Si diffusion along the Σ11 (332)[1-10] symmetric tilt grain boundary in bcc Mo was studied in r²SCAN (remark: this method missed its lab check), where its migration barrier of the pair of substitutional Si and a vacancy on Mo sites (along [1-10]) equals 2.00 eV, its migration barrier of the pair of substitutional Si and a vacancy on Mo sites (along [11-3]) equals 1.77 eV, its migration barrier of the Si interstitial or interstitialcy (along [1-10]) equals 2.41 eV and its migration barrier of the Si interstitial or interstitialcy (along [11-3]) equals 2.04 eV.